Calculated properties

Formula  Symmetry  System  Functional  Remark  Result  measured
ZrHfGeSiO₈  No. 82  -  MACE-MPA-0+D3(BJ) (machine-learned potential)  -  elastic stiffness constant C44 77.89 GPa; highest Γ-point phonon frequency of the simulation cell 810.7 1/cm; enthalpy of mixing ΔH_mix from the I-4 end members Zr₂GeSiO₈ and Hf₂GeSiO₈ 2.021 meV/atom; ν_VRH 0.316; longitudinal sound velocity v_l (polycrystalline) 7.227 km/s; polycrystalline shear wave velocity 3.749 km/s  -
(11-20) AlGaP₂ surface  No. 160  film thickness 5.8 Å  WC  -  ionisation energy 5.42 eV  -
ScLaBe₂O₅  No. 9  -  PBEsol  -  average electron effective mass 1.28 m_e  -
TiMoN2  P-3m1  (10-10) surface, 9.8 Å film  PBEsol  -  work function φ 4.26 eV  -
W3Mo2  Fmmm  (010) surface, 4.4 Å film  PBEsol  -  work function φ 4.65 eV  -
TiZrGeSi₃  No. 5  -  LDA  -  density of electronic states g(E) within roughly 0.2 eV on either side of the Fermi level 0.360 states/eV per atom  -
β-Ge₃N₄  -  C atom occupying a N lattice site (C_N) (site 1 of 2), 1/16 substitution  WC  -  cell spin magnetic moment 1 μB; maximum spin magnetic moment on a single atom 0.601 μB  -
SnSrN₂  No. 129  -  PBEsol  -  theoretical band gap E_g 0.44 eV  -
(010) Hg₂CdMg₂S₂Te₃ surface  No. 8  film thickness 8.7 Å  r2SCAN  -  ionisation energy 5.84 eV  -
(110) NiCoSi₄ surface  No. 141  film thickness 7.6 Å  PBE  -  work function φ 4.96 eV  -
Al₂CoRh  No. 123  -  r2SCAN  -  theoretical band gap E_g 0.00 eV  -
Nb₅Hf₃C₅N₃  No. 38  -  r2SCAN  -  density 10.01 g/cm³; average nearest-neighbor distance ⟨d_NN⟩ 2.225 angstrom; a 4.493 angstrom; b-axis length 6.377 angstrom; unit-cell parameter c 12.77 angstrom; average distance between N and its 6 nearest neighbours 2.265 angstrom  -
HfZrTiGeO8  Pmmm  -  PBE  -  highest Γ-point phonon frequency of the simulation cell 782.0 1/cm; reciprocal of the direction-averaged inverse hole effective mass 1.909 m_e; VRH shear modulus G 103.2 GPa; Hill Young's modulus E_H 265.1 GPa; ν_VRH 0.284; longitudinal sound velocity v_l (polycrystalline) 7.439 km/s  -
PbMgO₂  No. 99  -  HSE06@PBE  -  theoretical direct band gap 3.241 eV  -
GaInPAs  No. 6  -  r2SCAN  -  volume 24.1 A^3/atom  -
(001) pyrite-type CdSe₂ surface  No. 205  film thickness 13.5 Å  r2SCAN  doubtful: it includes the strain energy of another functional's geometry  surface energy σ 0.29 J/m2  -
(010) NbTa surface  No. 65  film thickness 7.0 Å  PBE  -  density of electronic states g(E) within roughly 0.2 eV on either side of the Fermi level 1.304 states/eV per atom  -
(100) δ-Ni₃Ta surface  -  film thickness 4.2 Å  PBE  -  surface energy σ 2.18 J/m2  -
ScLuS₂  No. 123  -  r2SCAN  -  density of electronic states g(E) within roughly 0.4 eV on either side of the Fermi level 0.463 states/eV per atom; highest Γ-point phonon frequency of the simulation cell 320.7 1/cm; enthalpy of mixing ΔH_mix from the Fm-3m end members ScS and LuS 2.781 meV/atom  -
rutile SnO₂  No. 136  Al atom occupying a Sn lattice site (Al_Sn), 1/8 substitution  PBE  doubtful  cell spin magnetic moment 0.185 μB; maximum spin magnetic moment on a single atom 0.036 μB  -
NiCuBaAs₂  No. 119  -  PBE  -  density of electronic states g(E) within roughly 0.2 eV on either side of the Fermi level 0.588 states/eV per atom  -
W₃MoTe₈  No. 6  As atom occupying a Te lattice site (As_Te) (site 1 of 8), x_As = 12.5%  LDA  -  density of electronic states g(E) within roughly 0.4 eV on either side of the Fermi level 0.329 states/eV per atom  -
HfS₂  No. 194  two-dimensional crystal, 4 ML  rVV10  -  theoretical direct band gap 1.040 eV  -
(100) GeSiO₄ surface  No. 31  film thickness 6.9 Å  PBE0@PBE  -  theoretical direct band gap 3.862 eV  -
CdMg₄Se₅  No. 8  neutral Mg vacancy (V_Mg) (site 3 of 4), relative to the pure elements, supercell of 30 atoms  PBE  -  E_f 5.08 eV  -
Cu4TiS4  I-42m  (001) surface, 15.7 Å film  PET-OMAD-S+D3(BJ) (machine-learned potential)  -  surface energy σ 0.70 J/m2  -
lautite (CuAsS)  No. 62  (010) surface plane, film thickness 7.5 Å  r2SCAN  -  work function φ 5.18 eV  -
Sb3InGa2Se6Te3  -  sheet  r2SCAN+rVV10  doubtful  ionisation energy 4.60 eV  -
AlInSc₃N₅  No. 160  neutral Sc vacancy (V_Sc) (site 3 of 3), supercell size: 30 atoms  r2SCAN  doubtful: the moment doesn't fit the electron count, so bands are partly filled on this k-mesh  cell spin magnetic moment 0.751 μB; maximum spin magnetic moment on a single atom 0.087 μB  -
Sn₂CdMnCu₄S₈  No. 38  -  LDA  -  volume 19.8 A^3/atom  -
In₂SeS  No. 164  two-dimensional crystal, 2 ML  PBE+D3(BJ)  -  energy of cleavage 0.31 J/m2  -
stishovite (SiO2)  P42/mnm  (110) surface, 11.8 Å film  PBE  -  EA 3.85 eV  SiO2 (amorphous): electron affinity = 0.9 eV (300 K, approximate)